Mg2AlNbO6 (magnesium aluminum niobium oxide) in R3 by r2SCAN meta-GGA => volume per atom 10.2 Å3/atom